DFT results

Q: What does SG4 give for Cd2Ga8Sb8TeS in Pm, #6?
A: The energy of mixing from CdGa4Sb4S and CdGa4Sb4Te in the R3m structure is -0.835 meV/atom.